a-SiO2 with 4.1 OH/nm², reaction O-H* + O-PCl2* → (O)2PCl* + HCl (later ligand exchange; following O-H* + PCl3 → O-PCl2* + HCl; the grafted P is bonded to one O of the surface), 1.45 nm² surface cell
functional: ωB97M-V//r2SCAN+rVV10 with a CCSD(T) cluster correction
remark: not checked against measurements; one patch of a glass that a learned potential made
reaction energy to the separated products: 0.20 eV
reaction energy to the adsorbed products, before desorption: -0.11 eV
product desorption energy: 0.31 eV